Calculated properties

| Formula | Symmetry | Case | Method | Remark | Result |
|---|---|---|---|---|---|
| HfPt₃Pd₄ | C2/m | tantalum at the hafnium position, 1 of 4 replaced | PET-OMat-S (machine-learned potential) | - | ΔE_sub 1.23 eV |
| Fe2CoAl4 | I4/mmm | neutral Al interstitial, 28-atom cell | HSE06 hybrid DFT | doubtful: the average over energy may be far from the value at the Fermi level itself, and can even change the other way | DOS within ~0.4 eV of EF 0.236 states/eV per atom |
| Sn2Pt3S3Se7 | P3m1 | neutral Se vacancy (site 4 of 7), 45-atom cell | r2SCAN meta-GGA | - | DOS within ~0.4 eV of EF 0.185 states/eV per atom |
| Ca4PdO6 | R-3c | La substituting for Ca (6-fold site), 1 in 16 | MS-B86bl | - | net spin magnetic moment per cell 1 μB; largest local magnetic moment (spin contribution) 0.233 μB |
| CaSn₂O₅ | Cmcm | neutral vacant oxygen site (3-fold site), 48-site supercell | DD-r2SCANH | - | calculated maximum gap around the Fermi energy 3.165 eV; calculated electronic gap between occupied and empty levels 3.165 eV |
| Ta₂Co₃Cu₃(010) surface | Cm | 3.6 Å thick layer | r2SCAN meta-GGA | - | work function φ 4.21 eV |
| Hf2RuPdBi2 | I-42d | - | HISS+SOC | - | calculated minimum direct band gap 0.824 eV; reciprocal of the direction-averaged inverse hole effective mass 0.260 m0 |
| SrSO3 | P21/m | (010) surface, 7.9 Å film | DFT-LDA | - | E_vac − E_CBM 2.13 eV |